Calculated properties

compound	symmetry	case	theory	remark	defect formation energy [eV]
TlHfS2F	P21/m, #11	neutral vacant Hf site, pure-element reservoirs, 30-atom supercell	HSE	-	9.75
Fe2Pt5Ni5	C2/m, #12	neutral vacant Ni site (next to 4 Ni and 8 Pt), pure-element reservoirs, 36-atom supercell	GGA-PBEsol	-	1.42
ordered Sn0.25Ge0.25Si0.5O2	P2, #3	neutral vacant O site (site 1 of 4), pure-element reservoirs, 24-atom supercell	r²SCAN	-	4.96
K2Mn3S4	P2/c	neutral S vacancy (site 2 of 2), 36-atom cell, from the pure elements	r²SCAN+rVV10	not the ground state	3.90
ordered ZrI0.5Br2.5	Amm2, #38	neutral vacant I site, pure-element reservoirs, 32-atom supercell	rVV10	-	3.47
Ga2Al5P4As3	P1, #1	neutral interstitial H, pure-element reservoirs, 28-atom supercell	PBEsol+D3(BJ)	doubtful: it includes the strain energy of another functional's geometry	1.64
Ta2Nb4C3	Cm, #8	neutral vacant Ta site (site 2 of 2), pure-element reservoirs, 27-atom supercell	PET-OMat-S (machine-learned potential)	-	4.32
Nb2MoCrN4	C2/m, #12	neutral antisite Cr on the Nb sublattice, pure-element reservoirs, 32-atom supercell	BEEF-vdW	doubtful: it includes the strain energy of another functional's geometry	1.46
Hf2Ti6C5	Cm	neutral C vacancy (site 1 of 4), 26-atom cell, from the pure elements	HSE	doubtful: it includes the strain energy of another functional's geometry	3.30
ScVCr2O6	R3, #146	neutral antisite Cr on the Sc sublattice, pure-element reservoirs, 40-atom supercell	r²SCAN+rVV10	doubtful: it includes the strain energy of another functional's geometry	3.43
In3GaAs3Sb	P1	neutral In-on-Sb antisite, 32-atom cell, from the pure elements	r²SCAN	-	1.45
Ca3LaPt8	P1, #1	neutral vacant Pt site (site 4 of 4), pure-element reservoirs, 36-atom supercell	r²SCAN	-	2.35
InGa2TeSe2	P3m1	neutral Ga vacancy (next to 1 In and 3 Te), 48-atom cell, from the pure elements	MS0	doubtful: it includes the strain energy of another functional's geometry	2.01
ZrCu9Zn2	C2/m, #12	neutral antisite Zn on the Cu sublattice (site 3 of 3), pure-element reservoirs, 36-atom supercell	GGA-PBEsol	-	-0.28
ordered Ga0.75Al0.25Sb	C2221, #20	neutral vacant Ga site (site 1 of 2), pure-element reservoirs, 32-atom supercell	r²SCAN+D3(BJ)-ATM	doubtful	2.79
Cs2CdS2	Ibam, #72	neutral vacant Cd site, pure-element reservoirs, 50-atom supercell	r²SCAN+D4	-	4.01
ordered Sn0.5Si2.5Ge2C	P3m1, #156	neutral vacant Ge site (site 2 of 4), pure-element reservoirs, 36-atom supercell	PET-OMAD-S (machine-learned potential)	-	2.10
Zr3Nb3C2N4	P4mm	neutral Zr vacancy (site 3 of 3), 48-atom cell, from the pure elements	GGA-PBEsol	-	4.06
Co2AuTe4	I41/amd, #141	neutral antisite Te on the Au sublattice, pure-element reservoirs, 28-atom supercell	GGA-PBEsol	-	1.77
LiSr4B3N6	Im-3m, #229	neutral vacant N site, pure-element reservoirs, 28-atom supercell	r²SCAN	-	4.18
KMnCl3	P-1, #2	neutral vacant Mn site, pure-element reservoirs, 30-atom supercell	r²SCAN+rVV10	doubtful: it includes the strain energy of another functional's geometry	4.48
YGaAl2N4	Pm, #6	neutral vacant N site (next to 3 Al), pure-element reservoirs, 32-atom supercell	LDA	doubtful: it includes the strain energy of another functional's geometry	5.11
ordered ZrPtGa0.5Al0.5	P-6m2, #187	neutral vacant Al site, pure-element reservoirs, 36-atom supercell	GGA-PBEsol	-	2.30
MgZn6O7	R3m	neutral Mg-on-Zn antisite (site 5 of 6), 42-atom cell, from the pure elements	BLYP	doubtful: it includes the strain energy of another functional's geometry	-2.81
K3In2Br5	I4/mmm, #139	neutral vacant K site (site 2 of 2), pure-element reservoirs, 30-atom supercell	HSE	doubtful: it includes the strain energy of another functional's geometry	3.42
ordered Cd0.8Hg0.2Se0.2Te0.8	Cm, #8	neutral vacant Te site (next to 4 Cd), pure-element reservoirs, 30-atom supercell	r²SCAN	-	2.85
ordered Sc5Sb1.5As1.5	P-62m, #189	neutral native Sb interstitial, pure-element reservoirs, 32-atom supercell	r²SCAN	-	-1.57
Au3Cu5Sn8	P3m1, #156	neutral vacant Au site (site 1 of 3), pure-element reservoirs, 48-atom supercell	r²SCAN+D3(BJ)-ATM	doubtful: it includes the strain energy of another functional's geometry	1.14
PtBiSb	P213	neutral Pt-on-Bi antisite, 24-atom cell, from the pure elements	GGA-PBEsol	-	1.57
ZrPdAs	P63/mmc, #194	neutral vacant Zr site (site 1 of 2), pure-element reservoirs, 36-atom supercell	r²SCAN+D3(BJ)-ATM	-	2.61
InGa3Se4	Pmm2	neutral Se vacancy (site 1 of 4), 32-atom cell, from the pure elements	PET-OMAD-S (machine-learned potential)	doubtful: it includes the strain energy of another functional's geometry	3.04
Sc2PdCu	Fm-3m, #225	neutral interstitial O, pure-element reservoirs, 32-atom supercell	r²SCAN	-	-4.09